Simulation summary

Task: estimate the r²SCAN result for interstitial Li in amorphous TiN (relaxed from the largest voids, mean over sites) (remark: not checked against measurements; a learned potential made the glass; the glass settled further at some sites).
Answer: solution energy (against bulk Li) -0.51 eV